Calculated properties

[r2SCAN meta-GGA] iron(III) antimonate (FeSbO₄) (space group I4₁md): magnetic moment per atom = 0.00 Bohr magnetons per atom
[r2SCAN meta-GGA] VAu₆Cu (space group P4/mmm): magnetic moment per atom = 0.00 Bohr magnetons per atom
[DFT (PBEsol)] HfNbMoS6 (space group R3) (remark: not the ground state): magnetic moment per atom = 0.18 Bohr magnetons per atom
[HISS] FeCo₄Ni (space group P6/mmm), with the lattice vectors of FeCo₄Pt: magnetic moment per atom = 1.92 Bohr magnetons per atom